Simulation summary

Task: estimate the hybrid DFT (HSE06) result for trigonal BaInSnH (#156).
Answer: heat of formation -0.54 eV per atom

Q: What does DFT (r2SCAN) give for tetragonal La2MoO6 (#121)?
A: The heat of formation is -3.10 eV per atom.

Q: What does hybrid DFT (HSE06) give for monoclinic Pr2Te4O11 (#15)?
A: The heat of formation is -1.81 eV per atom.

Q: What does DFT (r2SCAN) give for orthorhombic Y2TlPb3 (#38)?
A: The heat of formation is -0.47 eV per atom.

Task: estimate the DFT (r2SCAN) result for hexagonal TiAl2 (#194).
Answer: heat of formation -0.39 eV per atom

Q: What does DFT (r2SCAN) give for cubic SmPd3S4 (#223)?
A: The heat of formation is -1.07 eV per atom.

Q: What does DFT (r2SCAN) give for NiVTe2 (P-3m1) (no spin)?
A: The heat of formation is -0.10 eV per atom.

Q: What does DFT-PBEsol give for cubic Ba2LaAsO6 (#225)?
A: The heat of formation is -2.62 eV per atom.

Q: What does DFT (r2SCAN) give for hexagonal MgNb2B6 (#191)?
A: The heat of formation is -0.63 eV per atom.

Task: estimate the r2SCAN+rVV10 result for cubic Li2AuGe (#216).
Answer: heat of formation -0.48 eV per atom

Task: estimate the DFT (r2SCAN) result for tetragonal Ag2ZnGeTe4 (#82).
Answer: heat of formation -0.22 eV per atom

Q: What does r2SCAN+rVV10 give for monoclinic Ti4C3 (#12)?
A: The heat of formation is -0.85 eV per atom.

Task: estimate the DFT (r2SCAN) result for tetragonal LaAg2Bi2 (#129).
Answer: heat of formation -0.33 eV per atom

Q: What does r2SCAN+rVV10 give for triclinic BGGS (BaGa2GeS6) (#1)?
A: The heat of formation is -1.13 eV per atom.

Task: estimate the r2SCAN+rVV10 result for rhombohedral ThTcBr (#166).
Answer: heat of formation -0.95 eV per atom

Q: What does vdW-DF3-opt2 give for monoclinic GeSiSe3 (#12)?
A: The heat of formation is -0.28 eV per atom.

Task: estimate the r2SCAN+U result for K2BaMnV2O8 (P-3m1).
Answer: heat of formation -2.60 eV per atom

Task: estimate the DFT (r2SCAN) result for cubic Sc6Sn2O (#225).
Answer: heat of formation -1.12 eV per atom

Task: estimate the hybrid DFT (HSE06) result for tetragonal ordered Ba0.875Sr0.125TiO3 (#107).
Answer: heat of formation -3.23 eV per atom

Task: estimate the DFT (r2SCAN) result for cubic Al5Se8 (#216).
Answer: heat of formation -0.88 eV per atom

Q: What does r2SCAN+U give for NiAu2GeO4 (P2/m)?
A: The heat of formation is -1.08 eV per atom.

Q: What does DFT (r2SCAN) give for tetragonal Ni2PtGa (#123)?
A: The heat of formation is -0.39 eV per atom.

Q: What does MS2 give for BaMg3Ga2 (C2/m)?
A: The heat of formation is -0.28 eV per atom.

Task: estimate the r2SCAN+rVV10 result for magnesium aluminate spinel (#227).
Answer: heat of formation -3.32 eV per atom
Experimentally, it has a formation enthalpy of -2310.4 kJ/mol (spinel, 298 K).